First-principles data

optB88-vdW gives rhombohedral S2 Sn1 (space group R-3m, No. 166) (ε = +4.5% along [1-100], all other strain components zero) an energy relative to the unstrained cell of 15.81 meV/atom and a uniaxial stress, positive in tension of 4.540 GPa.
LDA predicts that monoclinic Ge2 S3 Se1 Sn2 (space group Cm, No. 8) (-1% equibiaxial strain in (001)) has an energy relative to the unstrained cell of 1.257 meV/atom and a mean in-plane stress, positive in tension of -0.950 GPa.
r²SCAN predicts that orthorhombic O4 Si1 Ti1 (space group Cmmm, No. 65) (+3% shear, axes [010] and [001]) has an energy relative to the unstrained cell of 3.277 meV/atom and a shear stress of 3.835 GPa.
SevenNet-0 (machine-learned potential) gives VPd2Au (space group P4/mmm) (+0.75% uniaxial strain along [100]) an energy relative to the unstrained cell of 0.423 meV/atom and a uniaxial stress, positive in tension of 1.143 GPa.
LDA predicts that tetragonal In1 Sn1 (space group P4/mmm, No. 123) (+1% [100] uniaxial strain) (remark: doubtful: the k-mesh, or the interpolation on it, may be too coarse) has an energy relative to the unstrained cell of 0.762 meV/atom and a uniaxial stress, positive in tension of 0.790 GPa.
GGA-PBEsol gives half-Heusler TiPdGe ((110) in-plane biaxial strain of +1.5%, no out-of-plane cell relaxation) an energy relative to the unstrained cell of 7.793 meV/atom and a mean in-plane stress, positive in tension of 4.763 GPa.
GGA-PBEsol gives trigonal Hg1 Mg1 Se3 Zn1 (space group P3m1, No. 156) (-3% equibiaxial strain in (11-20)) an energy relative to the unstrained cell of 11.59 meV/atom and a mean in-plane stress, positive in tension of -2.356 GPa.
r²SCAN gives tetragonal Cl2 Li1 Rb1 (space group P4/nmm, No. 129) (+1.6% [001] uniaxial strain) an energy relative to the unstrained cell of 0.803 meV/atom and a uniaxial stress, positive in tension of 0.601 GPa.
r²SCAN predicts that zircon-type HfSiO4 (-2% [110] uniaxial strain) has an energy relative to the unstrained cell of 2.317 meV/atom and a uniaxial stress, positive in tension of -3.412 GPa.
optB88-vdW gives monoclinic Ca2 O8 Sn3 (space group C2/m, No. 12) (+1% [010] uniaxial strain) an energy relative to the unstrained cell of 0.671 meV/atom and a uniaxial stress, positive in tension of 1.499 GPa.
GFN1-xTB (tight binding) gives monoclinic Al2 As3 Ga3 P2 (space group Cm, No. 8) (+0.75% shear, axes [001] and [010]) an energy relative to the unstrained cell of 0.163 meV/atom and a shear stress of 0.313 GPa.
r2SCAN-L predicts that tetragonal S1 Se1 Zn2 (space group I-42d, No. 122) (-1% equibiaxial strain in (110)) has an energy relative to the unstrained cell of 1.860 meV/atom and a mean in-plane stress, positive in tension of -1.292 GPa.
r²SCAN gives trigonal La1 O6 Ta1 Ti1 (space group P-31c, No. 163) (+1% equibiaxial strain in (0001)) an energy relative to the unstrained cell of 2.650 meV/atom and a mean in-plane stress, positive in tension of 3.119 GPa.
GGA-PBEsol gives Ge4Sn2S4TeSe (space group Cm) (-1% biaxial strain in the (001) plane) an energy relative to the unstrained cell of 1.560 meV/atom and a mean in-plane stress, positive in tension of -1.150 GPa.
CHGNet 0.3.0 (machine-learned potential) gives hexagonal close-packed Ni (+1.5% shear, axes [1-100] and [11-20]) an energy relative to the unstrained cell of 0.576 meV/atom and a shear stress of 1.195 GPa.
r2SCAN+SOC gives rhombohedral Al4 Ga1 P1 Sb4 (space group R3m, No. 160) (+3% equibiaxial strain in (0001)) an energy relative to the unstrained cell of 19.03 meV/atom and a mean in-plane stress, positive in tension of 3.530 GPa.